TiZrW2N4 (Amm2) by GGA-PBEsol -> bulk modulus 329 GPa
NiCuSn₄ (No. 123) by SevenNet-0 (machine-learned potential) -> bulk modulus 63 GPa
ordered Mg₀.₅Cd₀.₅Y (No. 99) by GGA-PBEsol -> bulk modulus 46 GPa
Mg₂In₂O₅ (No. 160) by MACE-MPA-0 (machine-learned potential) -> bulk modulus 122 GPa
Pt₂PdGa (No. 69) by MACE-MPA-0 (machine-learned potential) -> bulk modulus 183 GPa
RhBiS (P213) by PET-OMAD-S (machine-learned potential) -> bulk modulus 126 GPa
RbYSeTe (No. 160) by GGA-PBEsol -> bulk modulus 34 GPa
CrAu₃ (No. 221) by AM05 -> bulk modulus 154 GPa